{"compound": "hydroxylated α-Al2O3(0001), with 15.3 bridging OH per nm²", "system": "surface O atom (bonded to H and 2 Al, and to Ir of the adsorbate; donating 2 H bonds to O; level with the adsorbate-free surface's top heavy atom; one of 2 alike) beside the adsorbed product of the step O-H* + Ir(acac)3 → O-Ir(acac)2* + Hacac, coverage 0.73 per nm²", "method": "HSE06 ΔSCF on r²SCAN+rVV10 geometries", "remark": "its lab check passed, but had no case like this; the product may have lower forms", "O 1s XPS peak position on a binding-energy scale zeroed at the adsorbate-free surface's vacuum level and calibrated with one measured line [eV]": 536.45, "O 1s CLS relative to the substrate component [eV]": 2.29}
{"compound": "TiN(001)–monoclinic HfO2(010)–TiN(001) sandwich structure", "system": "O atom (bonded to 3 Hf at 2.06 to 2.18 Å; 4.4 Å into the monoclinic HfO2(010) from the electrode's outer plane) in a stack", "method": "LAK ΔSCF on r²SCAN geometries", "remark": "atoms' shifts narrowly missed their lab check; one small model of the interface; the stack has a lower, rebuilt form; the oxide's binding energies are probably too high", "XPS binding energy of O 1s with respect to the Fermi level, calibrated to a single experimental line [eV]": 531.72}
{"compound": "F-covered Si(100)-p(2×1) with all dimers doubly occupied (one F per dimer Si)", "system": "O atom (in C5H13AlO; bonded to C and Al, and to Si of the surface) of reacted AlMe2(OiPr) (turned into C5H13AlFO (with F from the slab, on Si)), surface coverage 0.85 nm⁻²", "method": "HSE06 ΔSCF on r²SCAN+rVV10 geometries", "remark": "its lab check passed, but had no case like this; other products may be lower", "O 1s XPS peak position on a binding-energy scale zeroed at the adsorbate-free surface's vacuum level and calibrated with one measured line [eV]": 538.67}
{"compound": "α-cristobalite SiO2(101) with 4.9 single silanols per nm²", "system": "surface O atom (bonded to Si, and to Mo of the adsorbate; 0.4 Å below the adsorbate-free surface's top heavy atom) beside the adsorbed product of the step O-Mo(NtBu)2(NMe2)* → O-Mo(NtBu)(NMe2)(NH)* + Me2C=CH2 (earlier: Mo(NtBu)2(NMe2)2 binds at O-H and loses NMe2 as HNMe2), coverage 0.61 per nm²", "method": "PBEsol ΔSCF on r²SCAN+rVV10 geometries", "remark": "its lab check passed, but had no case like this; the product may have lower forms", "O 1s XPS peak position on a binding-energy scale zeroed at the adsorbate-free surface's vacuum level and calibrated with one measured line [eV]": 536.81, "O 1s CLS relative to the substrate component [eV]": -1.13}
{"compound": "amorphous InGaZnO4 surface with OH at an areal density of 6.9 nm⁻²", "system": "surface O atom (bonded to Zn and Ga, and to C of the adsorbate; 0.4 Å below the adsorbate-free surface's top heavy atom) beside intact adsorbed hexafluoroacetylacetone (enol), surface coverage 0.86 nm⁻²", "method": "HSE06 ΔSCF on r²SCAN+rVV10 geometries", "remark": "its lab check passed, but had no case like this; one small patch, and a learned potential made the glass; the surface is metastable, as it has a lower form; at best metastable, as a reacted form is lower; a bond of the surface opens", "O 1s XPS peak position on a binding-energy scale zeroed at the adsorbate-free surface's vacuum level and calibrated with one measured line [eV]": 536.66, "O 1s CLS relative to the substrate component [eV]": 2.12}
{"compound": "hydroxylated (-111) face of monoclinic-phase HfO2 bearing 2.3 terminal and 2.3 bridging OH groups per square nanometer", "system": "surface O atom (bonded to O and 3 Hf; 1.4 Å below the adsorbate-free surface's top heavy atom) beside reacted F2 (split into 2 × F (on Hf)), surface coverage 0.76 nm⁻²", "method": "r²SCAN ΔSCF on r²SCAN+rVV10 geometries", "remark": "its lab check passed, but had no case like this; other products may be lower; less sure, as electrons probably drifted into a level that the hole pulls down", "O 1s XPS peak position on a binding-energy scale zeroed at the adsorbate-free surface's vacuum level and calibrated with one measured line [eV]": 538.18, "O 1s CLS relative to the substrate component [eV]": 2.97, "O 1s final-state shift vs. the substrate line [eV]": 0.67}
{"compound": "bare tetragonal SrTiO3(001), TiO2-ended", "method": "HSE06 ΔSCF on r²SCAN+rVV10 geometries", "remark": "its lab check passed, but had no case like this; the real surface's full reconstruction is left out", "vacuum-referenced O 1s XPS binding energy of the interior component at a depth of roughly 4 Å (calibrated to a single measured peak) [eV]": 534.10}
{"compound": "bare Ru(0001)", "system": "O atom (in C2H3O; bonded to C, and to Ru of the surface) of reacted MeCHO (split into C2H3O (on Ru) and H (on Ru)), coverage 0.99 per nm²", "method": "r²SCAN ΔSCF on r²SCAN+rVV10 geometries", "remark": "other products may be lower", "Fermi-referenced O 1s XPS binding energy calibrated to a single measured peak [eV]": 530.87}
{"compound": "0.25 ML O(fcc)/Ir(111)-(2×2)", "system": "surface O atom (bonded to Ir, and to C of the adsorbate; 0.8 Å above the adsorbate-free surface's top heavy atom) beside intact adsorbed CF3COOH, surface coverage 0.98 nm⁻²", "method": "RPBE ΔSCF on r²SCAN+rVV10 geometries", "remark": "its lab check passed, but had no case like this; at best metastable, as a reacted form is lower; a bond of the surface opens", "Fermi-referenced O 1s XPS binding energy calibrated to a single measured peak [eV]": 530.38}
{"compound": "(110) surface of molybdenum with a 2×1 superstructure of oxygen in threefold hollows at half-monolayer coverage", "system": "surface O atom (bonded to 3 Mo, and to Si of the adsorbate; 0.3 Å above the adsorbate-free surface's top heavy atom) beside reacted SiMe3(OEt) (split into C3H9Si (on O) and C2H5O (on Mo)), surface coverage 0.89 nm⁻²", "method": "r²SCAN ΔSCF on r²SCAN+rVV10 geometries", "remark": "its lab check passed, but had no case like this; other products may be lower", "Fermi-referenced O 1s XPS binding energy calibrated to a single measured peak [eV]": 531.44}
{"compound": "(-111)-oriented monoclinic ZrO2 after surface hydroxylation (4.5 × 10¹⁴ OH/cm² in bridging sites)", "system": "O atom (bonded to H and C, and to Zr of the surface; donating an H bond to O) of intact adsorbed MeOH, surface coverage 0.75 nm⁻²", "method": "r²SCAN ΔSCF on r²SCAN+rVV10 geometries", "remark": "its lab check passed, but had no case like this; a bond of the surface opens", "O 1s XPS peak position on a binding-energy scale zeroed at the adsorbate-free surface's vacuum level and calibrated with one measured line [eV]": 537.35, "O 1s CLS relative to the substrate component [eV]": 2.69, "initial-state term of ΔE_B(O 1s) relative to the substrate line [eV]": 1.35, "O 1s final-state shift vs. the substrate line [eV]": 1.34}
{"compound": "ZnO(10-10) (wurtzite, clean surface)", "system": "surface O atom (bonded to 3 Zn, and to Hf of the adsorbate; 0.1 Å below the adsorbate-free surface's top heavy atom) beside the adsorbed product of the step HfCl3* → HfCl2* + Cl* (earlier: HfCl4 dissociates at its bond to Cl), surface coverage 0.75 nm⁻²", "method": "r²SCAN ΔSCF on r²SCAN+rVV10 geometries", "remark": "its lab check passed, but had no case like this; the product may have lower forms", "O 1s XPS peak position on a binding-energy scale zeroed at the adsorbate-free surface's vacuum level and calibrated with one measured line [eV]": 535.16, "O 1s CLS relative to the substrate component [eV]": -0.31, "initial-state term of ΔE_B(O 1s) relative to the substrate line [eV]": -0.37, "O 1s final-state shift vs. the substrate line [eV]": 0.06}
{"compound": "fluorinated anatase TiO2(101), with 5.2 terminal F and 5.2 bridging F per nm²", "system": "surface O atom (bonded to 3 Ti; 2.5 Å below the surface's top heavy atom; one of 6 alike)", "method": "PBEsol ΔSCF on r²SCAN+rVV10 geometries", "remark": "its lab check passed, but had no case like this", "binding energy E_b of the oxygen 1s level with respect to the vacuum level on a scale anchored to one measured peak [eV]": 537.54, "O 1s CLS relative to the substrate component [eV]": 0.28}